PBEsol on HSE06 geometries gives the Pt_Al defect in alpha-Al₂O₃ (charge -2, spin 1/2, about C1 symmetry, nucleus: Al with 6 O at 1.86 to 1.97 Å, 4.59 Å from the atom with the most spin) (remark: this charge is never the stable one; the isotropic part lacks core polarization) an isotropic ²⁷Al hyperfine coupling a of 8.97 MHz and an axial ²⁷Al hyperfine coupling b (A∥ = a + 2b) of 0.60 MHz.
PBEsol on HSE06 geometries predicts that Hf on Al's site next to a vacancy of Al in wurtzite AlN [P63mc] (charge -1, spin 1/2, about C1 symmetry, nucleus: Al with 4 N at 1.87 to 1.89 Å, 1.89 Å from the atom with the most spin) (remark: the isotropic part lacks core polarization) has an isotropic ²⁷Al hyperfine coupling a of -19.0 MHz and an axial ²⁷Al hyperfine coupling b (A∥ = a + 2b) of 0.90 MHz.